Computed values

CH3Cl in Cmc2_1, #36 by r2SCAN+D3(BJ) → volume 11.4 Å³/atom
Sr3Zn4Si2 in C2/m, at 3 GPa by DFT (r2SCAN) → volume 22.8 Å³/atom
K2Pt4SeS5 in Cm, #8 by hybrid DFT (HSE06) → calculated band gap 2.05 eV
intermetallic V4Re3 in R-3m, #166 by MACE-MPA-0 (machine-learned potential) (remark: without LO-TO splitting) → highest zone-center phonon 281 cm-1
BiTe2Cl4 in P-1 by DFT (LDA) (remark: doubtful: it relaxed to a cell whose proportions differ from the given one's by over 8%) → formation energy -0.79 eV/atom
Co8Fe4AlSi3 in Pm-3m, +1.5% biaxial strain in the (001) plane by DFT-PBEsol → volume 10.9 Å³/atom
inverse Heusler Mn2CoGe in F-43m, +1.2% uniaxial strain along [110] by DFT-PBEsol (remark: doubtful) → volume 11.3 Å³/atom
lanthanum scandium oxide LaSc3O6 in Imm2, #44, biaxial ε∥ = -1%, (010) plane by DFT (r2SCAN) → lattice constant a 5.655 Å, lattice constant b 8.088 Å, lattice constant c 5.444 Å, density 4.931 g/cm³, mean distance to the nearest neighbour 2.082 Å, shortest distance from O to its first shell of neighbours 2.059 Å